Task: estimate the HSE06 at r2SCAN's lattice result for Al on Ga's site next to Si on Ga's site in β-Ga2O3 (C2/m) (charge +1, at a 6-fold site of Ga and a 4-fold site of Ga, Cs symmetry).
Answer: ⟨d(Si–O)⟩ over 4 O neighbors of the defect Si 1.651 Å and ⟨d(Al–O)⟩ over 3 O neighbors of the defect Al 1.881 Å

Q: What does RPBE at r2SCAN's lattice give for the O–Si complex (Oᵢ–Si_Zr) in baddeleyite (ZrO₂) (charge state -2, 3-fold coordinated O site, C1 symmetry)?
A: The average Si–O bond length (4 bonds of the defect Si, 72-site supercell, single k-point) is 1.664 Å and the average O–Zr bond length (2 bonds of the defect O, 72-site supercell, single k-point) is 2.093 Å.

Task: estimate the DFT-r2SCAN result for Ga on Ge's site next to Si on Ge's site in rutile GeO2 (P42/mnm) (charge -1, C2v symmetry).
Answer: ⟨d(Si–O)⟩ over 4 O neighbors of the defect Si 1.780 Å and total magnetic moment (spin contribution) 0 Bohr magnetons